First-principles data

formula, space group, case, functional, remark, result
NbCoAl2, I-4m2, -, revPBE, -, volume 14.8 Å³ per atom
In2NBr, "R3m, #160", -, HSE06@PBE, -, calculated smallest direct gap 1.365 eV
InGaAlN3, "P3m1, #156", "+2.25% biaxial strain in the (0001) plane, other dimensions held", GGA-PBE, -, electron effective mass 0.13 electron masses
Si2CGe, "I-42d, #122", -1% biaxial strain in the (001) plane, PET-MAD-S 1.6+D3(BJ) (machine-learned potential), -, volume 14.5 Å³ per atom
MoGeSi, "I4mm, #107", -, PET-OMat-S (machine-learned potential), -, formation energy -0.27 eV per atom
Sr4ICl7, Pm, on the lattice of Ba4ICl7, LDA, -, mean distance to the nearest neighbour 2.961 Å; mean distance from the Sr site to its 9 nearest neighbours 3.231 Å
LiCdPtSn, "F-43m, #216", -, GGA-PBEsol, -, bulk modulus 100 GPa
TaAl2, "Fm-3m, #225", -, GGA-PBE, -, density of states within about 0.2 eV of the Fermi level 1.071 states/eV per atom; mean Fermi velocity 3.583 10⁵ m/s
Ge2BiSbTeSe4, "Cm, #8", -1.2% biaxial strain in the (100) plane, HSE06@PBE, -, calculated band gap 0.31 eV
TiWCN, R3m, -, GGA-PBEsol, -, lattice constant a 3.028 Å; lattice constant c 14.96 Å; density 10.81 g/cm³; mean distance to the nearest neighbour 2.116 Å
W2GeSiO8, Imm2, -, r²SCAN, -, volume 9.9 Å³ per atom
ZrSiC2, "R3m, #160", -0.8% uniaxial strain along [0001], GGA-PBEsol, without LO-TO splitting, highest zone-center phonon 774 cm⁻¹
BiBa2NbO6, "P4/mmm, #123", -, GGA-PBE, -, volume 16.2 Å³ per atom
ordered Ge1.5Si0.5C, "P3m1, #156", at 0.5 GPa, GGA-PBEsol, -, volume 14.9 Å³ per atom
Zn6S2Se3Te, "P3m1, #156", +3% shear strain between [0001] and [1-100], PBE+D3(BJ)+U, -, calculated smallest direct gap 0.544 eV
Zr2CN, P4/mmm, +1.5% uniaxial strain along [001], LDA, -, "density of states within about 0.2 eV of the Fermi level 0.251 states/eV per atom; mean Fermi velocity 7.971 10⁵ m/s; energy relative to the unstrained cell 4.239 meV/atom; uniaxial stress, positive in tension 7.369 GPa"